Simulation summary

W$_3$Ru$_3$Pt$_2$ intermetallic (Pmmm), neutral Ru$_{W}$ center (next to 4 Pt, 4 Ru and 4 W), supercell size: 32 atoms; r2SCAN; electronic density of states near the Fermi level (within about 0.4 eV) 0.589 states/eV per atom
hexagonal pentatitanium trisilicide; optPBE-vdW; electronic density of states near the Fermi level (within about 0.4 eV) 0.728 states/eV per atom
BaLa4 (I4/mmm), neutral Ba interstitial, 25-atom cell; HSE06; electronic density of states near the Fermi level (within about 0.4 eV) 1.144 states/eV per atom
calcium copper gallium silicide (Ca$_2$Cu$_4$GaSi$_3$) (P$\bar{4}$m2), neutral Ca$_{Cu}$ center (site 1 of 3), supercell size: 30 atoms; r2SCAN; electronic density of states near the Fermi level (within about 0.4 eV) 0.362 states/eV per atom
rock salt zirconium monocarbide (Fm$\bar{3}$m), Ga$_{Zr}$ center, substituted fraction x = 1/16; PBEsol; electronic density of states near the Fermi level (within about 0.4 eV) 0.235 states/eV per atom
CrRhPtPd intermetallic (P4mm), Ti$_{Cr}$ center, substituted fraction x = 1/8; HSE06; electronic density of states near the Fermi level (within about 0.4 eV) 0.506 states/eV per atom; spin polarization near the Fermi level 0.93 %; M$_{tot}$ per cell 2.272 Bohr magnetons; max. atomic spin moment m$_s$ 3.055 Bohr magnetons
TaRuP (Pnma), Cr substituting for Ru, 1 in 8; r2SCAN; electronic density of states near the Fermi level (within about 0.4 eV) 0.426 states/eV per atom
ZrPt$_3$TeSe$_7$ (P3m1), S$_{Se}$ center (site 7 of 7), substituted fraction x = 1/21; GFN1-xTB (tight binding) (remark: doubtful: it relaxed to a cell whose proportions differ from the given one's by over 8%); electronic density of states near the Fermi level (within about 0.4 eV) 0.656 states/eV per atom
Ta$_5$Al$_6$ intermetallic (Cmmm); revTPSS; electronic density of states near the Fermi level (within about 0.4 eV) 0.512 states/eV per atom
Fe$_2$Pd$_9$Bi intermetallic (P4/mmm), Au$_{Pd}$ center (site 2 of 4), substituted fraction x = 1/18; PBEsol; electronic density of states near the Fermi level (within about 0.4 eV) 0.883 states/eV per atom; spin polarization near the Fermi level -46.70 %; M$_{tot}$ per cell 17.64 Bohr magnetons; max. atomic spin moment m$_s$ 3.392 Bohr magnetons
Sc2Cu4Ga3Al (P-4m2), Zn substituting for Cu (site 1 of 3), 1 in 16; PBEsol; electronic density of states near the Fermi level (within about 0.4 eV) 0.510 states/eV per atom
HfMoS2Te2 (Cm); rev-vdW-DF2; electronic density of states near the Fermi level (within about 0.4 eV) 0.439 states/eV per atom
hafnium indium antimonide (Hf$_{10}$In$_3$Sb$_3$) (P$\bar{6}$2m); r2SCAN+rVV10; electronic density of states near the Fermi level (within about 0.4 eV) 0.569 states/eV per atom
LaAg$_2$Al$_2$ intermetallic (P4/nmm), neutral V$_{Ag}$ center (5-fold site), supercell size: 40 atoms; r2SCAN+SOC; electronic density of states near the Fermi level (within about 0.4 eV) 0.549 states/eV per atom
yttrium silicide (YSi$_3$) (I4/mmm); v2-sregTM; electronic density of states near the Fermi level (within about 0.4 eV) 0.356 states/eV per atom
zirconium indium telluride (ZrInTe) (P4/nmm), I$_{Te}$ center, substituted fraction x = 1/8; PBEsol; electronic density of states near the Fermi level (within about 0.4 eV) 0.493 states/eV per atom
CePd2In8 (C2/m); rVV10; electronic density of states near the Fermi level (within about 0.4 eV) 1.373 states/eV per atom
Ti4CoBi2 (C2/c), neutral Co vacancy, 28-atom cell; LDA; electronic density of states near the Fermi level (within about 0.4 eV) 1.139 states/eV per atom
calcium tantalum oxide (Ca$_6$TaO$_8$) (I4/mmm), P$_{O}$ center (6-fold site), substituted fraction x = 1/16; MS-PBEl; electronic density of states near the Fermi level (within about 0.4 eV) 0.280 states/eV per atom
B2 CuPd (Pm$\bar{3}$m); HLE17; electronic density of states near the Fermi level (within about 0.4 eV) 0.326 states/eV per atom
ruthenium bismuth oxide (Ru$_2$BiO$_6$) (P$\bar{3}$1m), neutral V$_{O}$ center, supercell size: 27 atoms; r2SCAN; electronic density of states near the Fermi level (within about 0.4 eV) 0.669 states/eV per atom
Pd6CuIn (P4/mmm), Ag substituting for Pd (next to 2 Cu, 2 In and 8 Pd), 1 in 24; HISS; electronic density of states near the Fermi level (within about 0.4 eV) 0.488 states/eV per atom
Nb$_2$Zn$_3$Ga intermetallic (R$\bar{3}$m); rMS-RPBEl; electronic density of states near the Fermi level (within about 0.4 eV) 0.431 states/eV per atom
Ba2Pt3PdGa4 (C222), neutral Pd-on-Ga antisite (site 1 of 3), 30-atom cell; WC; electronic density of states near the Fermi level (within about 0.4 eV) 0.503 states/eV per atom